DFT results

Q: What does r2SCAN give for scheelite-type NaLaMo2O8 (space group I-4, #82)?
A: The E_f is -2.63 eV atom⁻¹.